Simulation summary

formula; symmetry; case; method; remark; result
Sr2SbBr(101) surface; I41/amd; t_film = 17.5 Å; DFT (LDA); doubtful: it includes the strain energy of another functional's geometry; surface energy 0.43 J/m2
MnAl; -; (100) film, approximately 8 Å thick, indexed in the ordered unit cell, with Sn on the outermost Al sites; DFT-PBEsol; -; net magnetic moment 1.22 μB/atom
Ba2InGa3Ge4; P-4m2; neutral missing Ga atom (5-fold site), periodic cell with 30 atoms; DFT-PBEsol; -; density of states within about 0.4 eV of the Fermi level 0.339 states/eV per atom
InSb3S6; P21/m; -; DFT (LDA); -; mean electron effective mass 0.40 m_e